First-principles data

Within DFT-r2SCAN, Co2 Ga3 Ir1 [P4/mmm] (remark: doubtful) is found to have a volume per atom of 12.4 A^3/atom.